DFT (r2SCAN) gives AgBa2Li3Te4 (Pmc21) a formation energy of -1.38 eV/atom. DFT (r2SCAN) gives Al2N4SnZn (010) (Pc) an ionization energy of 5.62 eV. DFT (r2SCAN) gives AuDyIrLu (F-43m) a volume of 20.6 Å³/atom. DFT (PBEsol) gives CsGePt2Sn (I4mm) a lowest plasma frequency of any direction of 2.18 eV, a highest plasma frequency of any direction of 3.72 eV, a plasma frequency along a of 3.72 eV, a plasma frequency along b of 3.72 eV, a plasma frequency along c of 2.18 eV and a root-mean-square Fermi velocity of 5.68 10⁵ m/s.